Computed values

bare Mo(110), surface Mo atom (bonded to H and 10 Mo, and to C of the adsorbate; level with the adsorbate-free surface's top heavy atom) beside the adsorbed product of the step OMe* → H2C=O* + H* (earlier: OMe is adsorbed alone), coverage 0.89 per nm²
functional: PBEsol ΔSCF on r²SCAN+rVV10 geometries
remark: the product may have lower forms
Mo 3d5/2 BE (vs. E$_{F}$, one-point calibration to experiment): 227.72 eV
molybdenum 3d5/2 core-electron binding energy shift (ΔCEBE) from the same level in the substrate: -0.17 eV